Computed values

When W2CsS6 (Fd-3m, no. 227) is calculated with PET-MAD-S 1.6 (machine-learned potential), the arithmetic mean of the Voigt and Reuss shear moduli is 43.15 GPa, the E_Hill is 108.9 GPa, the single-crystal elastic constant C11 is 126.3 GPa, the single-crystal elastic constant C12 is 51.47 GPa and the single-crystal elastic constant C44 is 47.47 GPa.
We ran PBE on NbBiCa4S8 (C2/m, no. 12) and found that its arithmetic mean of the Voigt and Reuss shear moduli is 17.42 GPa and its E_Hill is 46.00 GPa.